First-principles data

Formula	Symmetry	System	Method	Remark	Result
a-Al2O3 functionalized with OH at 7.2 groups/nm²	-	C atom (bonded to O and 2 C; C-O 1.27 Å, C-C 1.39 to 1.54 Å) of intact adsorbed hexafluoroacetylacetone (enol), at a coverage of 0.90/nm²	PBEsol ΔSCF on r2SCAN+rVV10 geometries	its lab check passed, but had no case like this; one small patch, and a learned potential made the glass; the surface is metastable, as it has a lower form; less sure, as electrons probably drifted into a level that the hole pulls down	core-level C 1s binding energy (from the vacuum level of the adsorbate-free surface, calibrated to one measured line) 293.13 eV
AlAs4In3	No. 215	Ti_i, chemically ordered alloy	HSE06	a lower state may be missing; this method missed its lab check on levels	zero phonon line (electron capture at charge +3) 0.60 eV; relaxation energy (electron capture at charge +3) 0.14 eV; mean phonon energy (electron capture at charge +3) 26 meV; lower bound on the Huang Rhys factor (electron capture at charge +3) 5.4; classical barrier to nonradiative capture (electron capture at charge +3) 0.38 eV; emission peak if radiative (electron capture at charge +3) 0.46 eV
gas-phase reaction SiMeCl3 + NH3 → SiCl3(NH2) + CH4	-	-	ωB97M(2)//PBE0-D3(BJ)	-	reaction enthalpy at 298 K -54.4 kJ/mol
amorphous SiOC (9 at.% C, no H, modeled as Si42C10O64)	-	one CO molecule, most stable location in one simulation box, center-to-nearest-atom distance in undisturbed glass: 3.19 Å, shortest contact: C···O 3.03 Å	PBE0-D3(BJ) on r2SCAN+rVV10 geometries	not checked against measurements; the glass is a bond-switching model; for the intact gas, which may also react with the glass	solution energy (from the free gas, negative if bound) -0.36 eV
N occupying the oxygen site in a-InGaZnO4 cooled from the melt at 3 K/ps	-	O site originally coordinated by Zn (1.98 Å) and three In (2.15, 2.17 and 2.19 Å)	HSE06	a learned potential made the glass; not checked against measurements, and a related check on crystals missed; one site in one model	transition level above valence band (+1/-1) 1.67 eV
gas-phase dissociation Ru(tBu-dad)⁺ → Ru⁺ + tBu-dad	-	tBu-dad: 1,4-di-tert-butyl-1,4-diazabutadiene	ωB97M-V//ωB97X-D3(BJ)	not checked against measurements; far from the other functionals; an atom's spin-orbit lowering may be too small	dissociation energy at 0 K 4.01 eV
substitutional N at the O site in a-InGaZnO with In:Ga:Zn = 5:1:6	-	O site with bonds to Zn (1.90, 1.93 Å) and In (2.09 Å) before defect formation, εF at the CBM, μ = ½E(N2) and ½E(O2)	HISS	a learned potential made the glass; not checked against measurements, and a related check on crystals missed; a single hole may be bound too weakly; one site in one model	formation energy (charge 0) 4.62 eV
Cu	No. 225	under uniaxial strain perpendicular to (111), in-plane lattice parameters fixed	r2SCAN	past the first instability in r2SCAN	stiffness of the softest long-wavelength acoustic wave (at 15.8% tensile strain) -2.1 GPa; stiffness of the softest long-wavelength acoustic wave (at 16.5% tensile strain) -3.0 GPa